Calculated properties

Formula & Symmetry & Case & Theory & Result & experiment \\
\hline
CdPoO3 & R-3 & (01-12) surface & r²SCAN & ionization energy 5.2 eV & - \\
B$_{2}$AsP & Pna2$_{1}$, No. 33 & - & r²SCAN & formation energy -0.3 eV per atom & - \\
ScAsS & P4/nmm, No. 129 & - & r²SCAN+rVV10 & volume 18 Å³ per atom & - \\
(001)-oriented TiCuAg$_{2}$ surface & P4/nmm, No. 129 & - & r²SCAN & work function 4.2 eV & - \\
Y2Zn16Al & R3m & (10-11) surface & r²SCAN & surface energy 1.2 J/m² & - \\
SrLa2BeN3 & P4/mmm & (101) surface & PBEsol & surface energy 1.0 J/m² & - \\
Zn2FeAl3O8 & R-3m & - & r²SCAN+U & density 4.81 g/cm³; energy above competing phases 10 meV/atom & - \\
Na$_{8}$Ta$_{2}$WSe$_{12}$ & Cc, No. 9 & - & r²SCAN+rVV10 & volume 27 Å³ per atom & - \\
LiBa$_{3}$SbO$_{6}$ & R$\bar{3}$c, No. 167 & - & HSE06 & calculated band gap 4.9 eV & - \\
NaReN$_{2}$ & R3m, No. 160 & - & HSE06 & calculated band gap 0.8 eV & - \\
CdCN2 & R-3m & - & r²SCAN & bulk modulus 99 GPa & - \\
MgP$_{2}$ & P4$_{1}$2$_{1}$2, No. 92 & - & r²SCAN & formation energy -0.5 eV per atom & - \\
Al$_2$BiSbO$_6$ & P-4 & - & r²SCAN & calculated least direct gap 2.52 eV & - \\
(311)-oriented gallium arsenide surface & - & - & r²SCAN & surface energy 0.9 J/m² & GaAs (F-43m): surface energy 0.87 J/m² ((110) face, fracture energy, fracture experiments) \\
Tl$_{2}$ReO$_{5}$ & P3, No. 143 & - & r²SCAN & magnetic moment 0.0 μB per atom & - \\
Sn$_{3}$V$_{4}$O$_{16}$ & C2/m, No. 12 & - & r²SCAN & formation energy -2.2 eV per atom & - \\